| Compound | Symmetry | Case | Theory | Remark | Result | observed |
|---|---|---|---|---|---|---|
| alpha-quartz GeO2 | P3121 | - | DFT-PBE | - | lattice constant a 5.086 Å; lattice constant c 5.787 Å; density 4.020 g/cm³; mean distance to the nearest neighbour 1.780 Å; shortest distance between two atoms 1.780 Å | a = 4.98 Å (quartz), density = 4.28 g/cm³ (hexagonal quartz-like) |
| tetragonal Zn₂SeS | #115 | arsenic atom occupying a sulfur lattice site, sublattice concentration 1/8 | DFT-PBE | doubtful | substitution energy 2.25 eV | - |
| monoclinic Bi₃SbTe₆ | #8 | - | PBE0@PBE | - | calculated band gap 1.20 eV | - |
| zincblende indium arsenide | - | silicon atom occupying an arsenic lattice site, sublattice concentration 1/16 | DFT-PBE | - | calculated gap between filled and empty levels 0.000 eV | - |